Simulation summary

At the MACE-MPA-0 (machine-learned potential) level, a K2Pd2CoS4(110) slab [Fmmm, No. 69] (film 7.9 angstroms in thickness) shows a γ_surf of 0.64 J/m².

At the MACE-MPA-0 (machine-learned potential) level, a Mg3NiIn3Ge2(10-10) slab [P-62m, No. 189] (film 6.3 angstroms in thickness) shows a γ_surf of 0.57 J/m².

According to PET-OMat-S (machine-learned potential), a CaTiSb2(11-20) slab [R3m, No. 160] (film 6.0 angstroms in thickness) has a γ_surf of 0.66 J/m².

At the PET-OMat-S (machine-learned potential) level, a ZrNiAl-type LaPdSn(10-10) slab (film 13.1 angstroms in thickness) shows a γ_surf of 0.90 J/m².

At the r2SCAN level, a Ti4Ru5Sn(110) slab [P4/mmm, No. 123] (film 8.7 angstroms in thickness) shows a γ_surf of 2.34 J/m².

At the SCAN level, a TlCdSbCl6(11-20) slab [P312, No. 149] (film 6.8 angstroms in thickness) (remark: doubtful: it includes the strain energy of another functional's geometry) shows a γ_surf of 0.11 J/m².

At the vdW-DF3-opt1 level, the (100) surface of Sn2Si3C2Ge3 [I-4m2] (5.6 Å film) (remark: doubtful: it includes the strain energy of another functional's geometry) shows a γ_surf of 1.16 J/m².

At the PBEsol level, the (11-20) surface of W2RuIr4Cu [P3m1] (6.8 Å film) shows a γ_surf of 3.37 J/m².

According to SevenNet-0 (machine-learned potential), a U2TlSe6(100) slab [Immm, No. 71] (film 3.9 angstroms in thickness) has a γ_surf of 0.45 J/m².

At the HISS level, an YZr4Ru5(101) slab [P4/mmm, No. 123] (film 9.6 angstroms in thickness) (remark: doubtful: it includes the strain energy of another functional's geometry) shows a γ_surf of 2.67 J/m².

According to rev-vdW-DF2, a HfNi8(110) slab [I4/mmm, No. 139] (film 10.7 angstroms in thickness) (remark: doubtful: it includes the strain energy of another functional's geometry) has a γ_surf of 2.49 J/m².

At the PBEsol+D3 level, an Al3B2As5(100) slab [Imm2, No. 44] (film 7.4 angstroms in thickness) (remark: doubtful: it includes the strain energy of another functional's geometry) shows a γ_surf of 1.01 J/m².

According to optB86b-vdW, the (110) surface of LiBi [P4/mmm] (11.8 Å film) (remark: doubtful: it includes the strain energy of another functional's geometry) has a γ_surf of 0.48 J/m².

According to LDA, a Sc2SeS(11-20) slab [P6_3/mmc, No. 194] (film 3.7 angstroms in thickness) (remark: doubtful: it includes the strain energy of another functional's geometry) has a γ_surf of 1.05 J/m².

According to PBEsol, a HfTaC2(110) slab [P4/nmm, No. 129] (film 4.5 angstroms in thickness) has a γ_surf of 2.06 J/m².

At the HSE06 level, a TaMoN(010) slab [Cm, No. 8] (film 7.3 angstroms in thickness) (remark: doubtful: it includes the strain energy of another functional's geometry) shows a γ_surf of 2.86 J/m².